hcp Rh [P6_3/mmc, no. 194], pressure: 8 GPa | r2SCAN+rVV10 (remark: doubtful) | mean Fermi speed 4.123 10⁵ m/s
Nb3Zn [Pm-3m, no. 221] | DFT (PBEsol) (remark: doubtful) | mean Fermi speed 3.603 10⁵ m/s